First-principles data

At the HSE06@PBE level, CsTaS3 in P6_3mc shows a calculated smallest direct gap of 1.300 eV.

According to Stillinger-Weber (force field), Zn2SSe in Pmn2_1 (-0.8% (010) biaxial strain) has an energy relative to the unstrained cell of 1.107 meV/atom and a mean in-plane stress, positive in tension of -1.043 GPa.

According to PET-OMat-S (machine-learned potential), TaNbAs2 in Imm2 (-1% (001) biaxial strain) has a volume of 18 Å³ per atom.

According to MACE-MPA-0 (machine-learned potential), Cs2Pb2Cl3Br3 in Cm has a volume of 41 Å³ per atom.

At the HSE06@PBE level, silver carbonate in C2/m (at 2.5 gigapascals) shows a calculated smallest direct gap of 1.951 eV.

At the DFT (LDA) level, GeBi3SbTe7 in P3m1 shows a formation energy of -0.2 eV per atom.

According to SevenNet-0 (machine-learned potential), V3W in Fm-3m (remark: without LO-TO splitting) has a highest zone-center phonon frequency of 188 cm⁻¹.

At the HSE06@PBE level, GeSi3 in C2/m (+0.75% uniaxial strain along [100]) shows a calculated band gap of 1.0 eV.

According to DFT (r2SCAN), W2MoN3 in Amm2 (+2% (001) biaxial strain) has a lattice constant a of 2.935 Å, a lattice constant b of 2.919 Å, a lattice constant c of 14.68 Å, a density of 13.35 g/cm³, a mean distance to the nearest neighbour of 2.195 Å and a shortest distance from Mo to its first shell of neighbours of 2.229 Å.

At the DFT (r2SCAN) level, Ba2ZrTiO6 in Fm-3m shows a volume of 14 Å³ per atom.

At the DFT-PBEsol level, SiIn in I-4m2 shows a formation energy of 0.3 eV per atom.

At the Tersoff (force field) level, 4H-Ge in P63/mmc (-3% biaxial strain in the (0001) plane) shows an energy relative to the unstrained cell of 24.75 meV/atom and a mean in-plane stress, positive in tension of -6.101 GPa.

At the CHGNet 0.3.0 (machine-learned potential) level, Fe7Ni in Im-3m (-0.8% (111) biaxial strain) shows a volume of 11 Å³ per atom.

According to GFN1-xTB (tight binding), Ga2Al2As3Bi in Pm (-1.5% biaxial strain in the (001) plane) has a volume of 26 Å³ per atom.

At the GFN1-xTB (tight binding) level, Ge2SiC in Cm shows a density of states within about 0.2 eV of the Fermi level of 0.061 states/eV per atom.

At the DFT-PBEsol level, PtNi3Ge2Si2 in Pm shows a volume of 13 Å³ per atom.